Computed values

| Compound | Space group | System | Method | Remark | Result |
|---|---|---|---|---|---|
| zinc-blende gallium(III) arsenide | F-43m | Pt_Ga center, in its lowest form at each charge | DFT-HSE06 | the spin is unsure | ΔE_form at ε_vol = -1.5% (hydrostatic), q = -1, EF at VBM -4 meV; ΔE_form at ε_vol = +1.5% (hydrostatic), q = -1, EF at VBM 3 meV; strain-induced change in formation energy of the defect in charge state -1 with the Fermi level at the valence band maximum, most favourable orientation, (001) biaxial strain of -2% -177 meV; strain-induced change in formation energy of the defect in charge state -1 with the Fermi level at the valence band maximum, most favourable orientation, (001) biaxial strain of +2% -214 meV; E_form(ε = -1%) − E_form(ε = 0), uniaxial σ ∥ [110], q = -1, EF = EV, lowest-energy orientation -82 meV; E_form(ε = +1%) − E_form(ε = 0), uniaxial σ ∥ [110], q = -1, EF = EV, lowest-energy orientation -90 meV |
| Nb_Hf near the a-HfO2/a-SiO2 interface | - | 0.2 Å into the amorphous HfO2 from interface 2, at a site bonded to 7 O | DFT-HSE06 | one site in one model | net spin moment, q = +1 0.00 μ_B; shortest bond length of the Nb atom, to O, charge state +1 1.918 Å; IAO-based partial atomic charge on Nb at total charge +1 1.90 e |
| the transition state of the gas-phase oxygen transfer Rh(EtCp) + N2O → RhO(EtCp) + N2 | - | singlet path | ωB97X-D3(BJ) | spin-contaminated | imag. freq. (abs. value) 83 1/cm; Rh–N distance for the extra bond between the two reactants 2.02 Å; Mayer bond order (MBO) of the additional Rh–N bond linking the reactants 0.56; net Hirshfeld charge on the first reactant moiety 0.44 e; absolute net spin density on the first-reactant fragment 0.73 |
| Ta3N5 (amorphous) | - | one H2 molecule, at one cell's bottleneck, in a ring of 4 Ta and 4 N atoms, centred 1.98 Å from the nearest atom of the undisturbed glass, closest contact H to N 1.89 Å, at the transition state | r2SCAN+rVV10 | a learned potential made the glass; for the intact gas, which may also react with the glass | net molecular charge (Bader) -0.04 e; guest molecule bond length 0.758 Å; Δr_max of the host atoms 0.21 Å; strain energy of the glass network 0.34 eV |